Task: estimate the LDA result for non-centrosymmetric orthorhombic Pca21 ZrO2 with Se on 6.25% of the anion positions (σ = 0, Zr32O60Se4 cell, lowest unconstrained +P → −P path found for 32 f.u.) (remark: not checked against measurements).
Answer: polarization reversal barrier 25.2 meV per formula unit

Task: estimate the r2SCAN result for vacancy-compensated Al-doped Pca2₁ HfO2, Al on 12.5% of cation sites and vacancies on 3.12% of O sites ((001) epitaxial film, -2% biaxial strain, alloy modeled by one Hf28Al4O62 SQS, polarization reversal of 32 formula units along the lowest path found without constraints) (remark: not checked against measurements; a more distorted form of the stress-free polar phase is lower).
Answer: polarization reversal barrier 6.1 meV per formula unit

Task: estimate the PBEsol result for polar orthorhombic (Pca21) HfO2 with La on 6.25% of the cation sites and Ta on 6.25% of the cation sites ((001) film at 0% biaxial strain, one quasi-random Hf28La2Ta2O64 cell, uniform polarization reversal with the polar and spacer layers swapping roles) (remark: not checked against measurements).
Answer: polarization reversal barrier 55.8 meV per formula unit, energy of the switched state relative to the initial state, with the dopant sites unchanged -3.4 meV per formula unit and half the switched polarization along c 52.1 μC/cm²

Task: estimate the PBEsol result for polar orthorhombic (Pca21) ZrO2 ((101) film at -3% biaxial strain, uniform polarization reversal through the tetragonal structure) (remark: not checked against measurements).
Answer: polarization reversal barrier 26.7 meV per formula unit and half the switched polarization along c 61.2 μC/cm²

Q: What does PBEsol give for wurtzite AlN with As on 8.33% of the anion sites (stress-free, Al48N44As4 cell, uniform polarization reversal through the layered hexagonal structure) (remark: not checked against measurements)?
A: The polarization reversal barrier is 322.6 meV per formula unit, the energy of the switched state relative to the initial state, with the dopant sites unchanged is 0.0 meV per formula unit and the half the switched polarization along c is 124.6 μC/cm².

Task: estimate the HSE06 on r2SCAN+rVV10 geometries result for wz-AlN:Sr,Zr with 4.17% Sr and 4.17% Zr as percentages of all cation sites (stress-free, one Al44Sr2Zr2N48 SQS, most favourable unconstrained ferroelectric reversal path identified in a cell of 48 f.u.) (remark: not checked against measurements).
Answer: polarization reversal barrier 74.3 meV per formula unit

Q: What does PBEsol give for vacancy-compensated Be-doped Pca2₁ HfO2, Be on 3.12% of cation sites and vacancies on 1.56% of O sites (-2% biaxially strained (111) film, disorder represented by a single Hf31BeO63 SQS, concerted polarization flip via Pbcm as the oxygens pass between cations from one side of their plane to the other) (remark: not checked against measurements)?
A: The polarization reversal barrier is 144.1 meV per formula unit, the energy of the switched state relative to the initial state, with the dopant sites unchanged is 9.4 meV per formula unit and the half the switched polarization along c is 68.0 μC/cm².

Q: What does PBEsol give for vacancy-compensated Cr-doped Pca2₁ HfO2, Cr on 12.5% of cation sites and vacancies on 3.12% of O sites (cell relaxed to zero stress, single Hf28Cr4O62 SQS, all units switched together through Pbcm, oxygen penetrating the cation planes) (remark: not checked against measurements; includes an atom's hop to another site)?
A: The polarization reversal barrier is 161.2 meV per formula unit, the energy of the switched state relative to the initial state, with the dopant sites unchanged is 19.9 meV per formula unit and the half the switched polarization along c is 74.9 μC/cm².

Task: estimate the LDA result for ZnO (wurtzite), Zr content 2.08% of cation sites, compensating cation vacancies 2.08% of cation sites (stress-free, one Zn46ZrO48 SQS, most favourable unconstrained ferroelectric reversal path identified in a cell of 48 f.u.) (remark: not checked against measurements).
Answer: polarization reversal barrier 56.2 meV per formula unit

Q: What does PBEsol give for vacancy-compensated Sc-doped Pca2₁ HfO2, Sc on 6.25% of cation sites and vacancies on 1.56% of O sites ((111) film with ε_xx = ε_yy = +3% in the film plane, one Hf30Sc2O63 SQS supercell, all polar units switched together via the tetragonal phase) (remark: not checked against measurements; the tetragonal structure is distorted)?
A: The polarization reversal barrier is 29.1 meV per formula unit, the energy of the switched state relative to the initial state, with the dopant sites unchanged is 9.7 meV per formula unit and the half the switched polarization along c is 41.3 μC/cm².

Task: estimate the r2SCAN+rVV10 result for polar orthorhombic (Pca21) HfO2 with La on 12.5% of the cation sites and compensating vacancies on 3.12% of the O sites ((001) film at -2% biaxial strain, one quasi-random Hf28La4O62 cell, lowest unconstrained path found for polarization reversal in 32 formula units) (remark: not checked against measurements; the polar phase is strongly distorted).
Answer: polarization reversal barrier 80.6 meV per formula unit

Q: What does LDA give for wurtzite AlN doped with 8.33% Y on the cation sites ((0001) thin film, in-plane biaxial strain +2%, one Al44Y4N48 quasirandom supercell, homogeneous ferroelectric switching along the path through the planar h-BN-like configuration) (remark: not checked against measurements)?
A: The polarization reversal barrier is 234.8 meV per formula unit and the energy of the switched state relative to the initial state, with the dopant sites unchanged is 0.4 meV per formula unit.

Task: estimate the HSE06 on r2SCAN+rVV10 geometries result for non-centrosymmetric orthorhombic Pca21 Hf0.5Zr0.5O2 with Se on 1.56% of the anion positions (σ = 0, Hf16Zr16O63Se SQS (one configuration), homogeneous P reversal through P4_2/nmc) (remark: not checked against measurements; the tetragonal structure is distorted).
Answer: polarization reversal barrier 65.9 meV per formula unit

Task: estimate the HSE06 on r2SCAN+rVV10 geometries result for polar orthorhombic (Pca21) Hf0.5Zr0.5O2 with Er on 6.25% of the cation sites and compensating vacancies on 1.56% of the O sites ((111) film at 0% biaxial strain, one quasi-random Hf15Zr15Er2O63 cell, lowest unconstrained path found for polarization reversal in 32 formula units) (remark: not checked against measurements).
Answer: polarization reversal barrier 41.4 meV per formula unit

Task: estimate the PBEsol result for vacancy-compensated In-doped Pca2₁ HfO2, In on 6.25% of cation sites and vacancies on 1.56% of O sites ((001) film with ε_xx = ε_yy = 0% in the film plane, one Hf30In2O63 SQS supercell, all polar units switched together via the tetragonal phase) (remark: not checked against measurements).
Answer: polarization reversal barrier 64.4 meV per formula unit, energy of the switched state relative to the initial state, with the dopant sites unchanged -0.8 meV per formula unit and half the switched polarization along c 50.5 μC/cm²

Task: estimate the LDA result for polar orthorhombic (Pca21) Hf0.5Zr0.5O2 with Gd on 12.5% of the cation sites and F on 6.25% of the anion sites (stress-free, one quasi-random Hf14Zr14Gd4O60F4 cell, uniform polarization reversal through the tetragonal structure) (remark: not checked against measurements; the tetragonal structure is distorted).
Answer: polarization reversal barrier 50.9 meV per formula unit, energy of the switched state relative to the initial state, with the dopant sites unchanged 16.0 meV per formula unit and half the switched polarization along c 49.1 μC/cm²

Q: What does PBEsol give for orthorhombic (oIII, Pca2_1) HfO2 with 3.12% of its oxygen sites left vacant without charge compensation (film normal (111), 0% biaxial strain, Hf32O62 supercell, collective polarization reversal by polar-spacer layer role swap) (remark: not checked against measurements; another path to the same state is lower)?
A: The polarization reversal barrier is 95.9 meV per formula unit.

Q: What does r2SCAN+rVV10 give for C/O co-substituted wurtzite-type Al0.75Sc0.25N with anion fractions x_C = 4.17% and x_O = 4.17% (fully relaxed, one Al36Sc12C2N44O2 SQS, uniform switching through the layered hexagonal (P6_3/mmc) structure) (remark: not checked against measurements)?
A: The polarization reversal barrier is 114.1 meV per formula unit, the energy of the switched state relative to the initial state, with the dopant sites unchanged is 4.0 meV per formula unit and the half the switched polarization along c is 109.8 μC/cm².

Task: estimate the r2SCAN+rVV10 result for vacancy-compensated La-doped Pca2₁ HfO2, La on 6.25% of cation sites and vacancies on 1.56% of O sites ((111) epitaxial film, +1% biaxial strain, alloy modeled by one Hf30La2O63 SQS, polarization reversal of 32 formula units along the lowest path found without constraints) (remark: not checked against measurements).
Answer: polarization reversal barrier 49.9 meV per formula unit

Q: What does r2SCAN+rVV10 give for polar orthorhombic (Pca21) Hf0.25Zr0.75O2 with La on 12.5% of the cation sites and compensating vacancies on 3.12% of the O sites (stress-free, one quasi-random Zr21Hf7La4O62 cell, uniform polarization reversal with oxygen crossing the cation planes, through Pbcm) (remark: not checked against measurements; the polar phase is strongly distorted; includes an atom's hop to another site)?
A: The polarization reversal barrier is 173.6 meV per formula unit, the energy of the switched state relative to the initial state, with the dopant sites unchanged is 29.0 meV per formula unit and the half the switched polarization along c is 74.9 μC/cm².

Q: What does LDA give for polar orthorhombic (Pca21) HfO2 with Ti on 6.25% of the cation sites ((001) film at 0% biaxial strain, one quasi-random Hf30Ti2O64 cell, uniform polarization reversal through the tetragonal structure) (remark: not checked against measurements)?
A: The polarization reversal barrier is 74.2 meV per formula unit, the energy of the switched state relative to the initial state, with the dopant sites unchanged is 1.9 meV per formula unit and the half the switched polarization along c is 57.6 μC/cm².

Q: What does r2SCAN+rVV10 give for the polar Pca2₁ phase of ZrO2 with 6.25 cat.% Sc and 3.12 cat.% W (cell relaxed to zero stress, single Zr29Sc2WO64 SQS, all units switched together through Pbcm, oxygen penetrating the cation planes) (remark: not checked against measurements)?
A: The polarization reversal barrier is 130.0 meV per formula unit, the energy of the switched state relative to the initial state, with the dopant sites unchanged is 1.4 meV per formula unit and the half the switched polarization along c is 67.4 μC/cm².

Task: estimate the LDA result for vacancy-compensated Ba-doped Pca2₁ Hf0.5Zr0.5O2, Ba on 3.12% of cation sites and vacancies on 1.56% of O sites (-1% biaxially strained (111) film, disorder represented by a single Zr16Hf15BaO63 SQS, concerted polarization flip via Pbcm as the oxygens pass between cations from one side of their plane to the other) (remark: not checked against measurements).
Answer: polarization reversal barrier 135.1 meV per formula unit, energy of the switched state relative to the initial state, with the dopant sites unchanged -2.0 meV per formula unit and half the switched polarization along c 62.6 μC/cm²

Task: estimate the r2SCAN+rVV10 result for Zn0.67Mg0.33O (wurtzite), In content 4.17% of cation sites, compensating cation vacancies 2.08% of cation sites (fully relaxed, one Zn29Mg16In2O48 SQS, uniform switching through the layered hexagonal (P6_3/mmc) structure) (remark: not checked against measurements).
Answer: polarization reversal barrier 28.5 meV per formula unit, energy of the switched state relative to the initial state, with the dopant sites unchanged 0.1 meV per formula unit and half the switched polarization along c 75.0 μC/cm²

Task: estimate the r2SCAN result for polar orthorhombic (Pca21) Hf0.5Zr0.5O2 with Y on 6.25% of the cation sites and H on 3.12% of the anion sites (stress-free, one quasi-random Hf15Zr15Y2O62H2 cell, uniform polarization reversal with oxygen crossing the cation planes, through Pbcm) (remark: not checked against measurements).
Answer: polarization reversal barrier 153.3 meV per formula unit, energy of the switched state relative to the initial state, with the dopant sites unchanged 1.4 meV per formula unit and half the switched polarization along c 67.3 μC/cm²

Q: What does LDA give for C/O co-substituted wurtzite-type AlN with anion fractions x_C = 2.08% and x_O = 2.08% (σ = 0, Al48CN46O cell, lowest unconstrained +P → −P path found for 48 f.u.) (remark: not checked against measurements)?
A: The polarization reversal barrier is 81.0 meV per formula unit.

Task: estimate the PBEsol result for vacancy-compensated Nd-doped Pca2₁ ZrO2, Nd on 6.25% of cation sites and vacancies on 1.56% of O sites (0% biaxially strained (111) film, disorder represented by a single Zr30Nd2O63 SQS, concerted polarization flip via Pbcm as the oxygens pass between cations from one side of their plane to the other) (remark: not checked against measurements).
Answer: polarization reversal barrier 128.4 meV per formula unit, energy of the switched state relative to the initial state, with the dopant sites unchanged 3.8 meV per formula unit and half the switched polarization along c 66.0 μC/cm²

Q: What does r2SCAN give for vacancy-compensated Sc-doped Pca2₁ Hf0.5Zr0.5O2, Sc on 12.5% of cation sites and vacancies on 3.12% of O sites ((111) epitaxial film, -2% biaxial strain, alloy modeled by one Hf14Zr14Sc4O62 SQS, polarization reversal of 32 formula units along the lowest path found without constraints) (remark: not checked against measurements; the polar phase is strongly distorted)?
A: The polarization reversal barrier is 13.7 meV per formula unit.

Q: What does LDA give for wurtzite ZnO doped with 25% Ca on the cation sites ((0001) thin film, in-plane biaxial strain 0%, one Zn36Ca12O48 quasirandom supercell, homogeneous ferroelectric switching along the path through the planar h-BN-like configuration) (remark: not checked against measurements)?
A: The polarization reversal barrier is 170.9 meV per formula unit, the energy of the switched state relative to the initial state, with the dopant sites unchanged is 5.3 meV per formula unit and the half the switched polarization along c is 73.4 μC/cm².

Task: estimate the r2SCAN result for the polar Pca2₁ phase of ZrO2 with 3.12 cat.% La and 3.12 cat.% V (stress-free, one Zr30LaVO64 SQS, most favourable unconstrained ferroelectric reversal path identified in a cell of 32 f.u.) (remark: not checked against measurements).
Answer: polarization reversal barrier 12.9 meV per formula unit

Task: estimate the r2SCAN result for polar orthorhombic (Pca21) HfO2 with Mg on 6.25% of the cation sites and Mo on 6.25% of the cation sites (stress-free, one quasi-random Hf28Mg2Mo2O64 cell, uniform polarization reversal through the tetragonal structure) (remark: not checked against measurements; the tetragonal structure is distorted).
Answer: polarization reversal barrier 46.7 meV per formula unit, energy of the switched state relative to the initial state, with the dopant sites unchanged -1.6 meV per formula unit and half the switched polarization along c 51.1 μC/cm²

Task: estimate the LDA result for non-centrosymmetric orthorhombic Pca21 Hf0.5Zr0.5O2 with S on 6.25% of the anion positions (stress-free, one Hf16Zr16O60S4 SQS, most favourable unconstrained ferroelectric reversal path identified in a cell of 32 f.u.) (remark: not checked against measurements; the path passes a structure below both polar states).
Answer: polarization reversal barrier 19.7 meV per formula unit